Computed values

Task: estimate the GW (G0W0 from r2SCAN) result for rhombohedral LaYCI$_2$ (R3m) (start: r²SCAN).
Answer: calculated band gap 1.38 eV

Q: What does r2SCAN meta-GGA give for tetragonal Cs$_3$ZnCl$_5$ (I4/mcm)?
A: The calculated band gap is 5.07 eV.

Task: estimate the HSE06 hybrid DFT result for hexagonal Rb$_2$K$_2$AuSb (P$\bar{6}$m2).
Answer: calculated band gap 1.33 eV

Q: What does HSE06 hybrid DFT give for trigonal InTaI$_6$ (P$\bar{3}$1c)?
A: The calculated band gap is 0.00 eV.

Task: estimate the G0W0 with spin-orbit coupling result for cubic Ba$_2$MgPoO$_6$ (Fm$\bar{3}$m).
Answer: calculated band gap 2.57 eV

Q: What does r2SCAN+U give for monoclinic LuFe$_4$Hf$_3$O$_{12}$ (Pc)?
A: The calculated band gap is 1.82 eV.

Task: estimate the r2SCAN+U result for monoclinic ferric oxide (Cm).
Answer: calculated band gap 1.78 eV
When Fe2O3 (hematite, R-3c) is measured, the band gap is 2.2 eV (direct).

Task: estimate the r2SCAN meta-GGA result for Rb2HgMnCl6 (Fm-3m).
Answer: calculated band gap 0.65 eV